DFT results

| compound | theory | E_rel (start = 0) [eV] |
|---|---|---|
| Si: silicon with 1 Ni, 1 P and 2 H added, and 2 Si removed, structure b5b307 | r²SCAN | -0.49 |